DFT results

Zr at the Hf position in monoclinic HfO$_{2}$ (space group #14) (charge -1, spin 1/2, about C1 symmetry, nucleus: Hf with 7 O at 2.05 to 2.25 Å, 3.57 Å from the atom with the most spin) was studied in r2SCAN on HSE06 geometries (remark: hardly checked against measurements for such a metal; the orbital term is left out, and may be large; the isotropic part lacks core polarization), where its A$_{iso}$(¹⁷⁷Hf) equals 4.73 MHz and its axial part (A∥ − A$_{iso}$)/2 of the ¹⁷⁷Hf hyperfine tensor equals 0.32 MHz.
Within PBEsol on HSE06 geometries, the complex formed by a vacancy on the O sublattice and a vacancy on the O sublattice in ordered Hf$_{0.5}$Zr$_{0.5}$O$_{2}$ (space group #7) (polar orthorhombic phase, Hf and Zr in alternate (001) planes, charge -1, spin 1/2, on the O site with 2 Hf and 2 Zr at a mean 2.19 Å and the O site with 2 Hf and 2 Zr at a mean 2.19 Å, about C1 symmetry, nucleus: Hf with 6 O at 2.04 to 2.23 Å, 3.86 Å from the atom with the most spin) (remark: hardly checked against measurements for such a metal; this charge is never the stable one; the isotropic part lacks core polarization) is found to have an A$_{iso}$(¹⁷⁷Hf) of 40.2 MHz and an axial part (A∥ − A$_{iso}$)/2 of the ¹⁷⁷Hf hyperfine tensor of 3.66 MHz.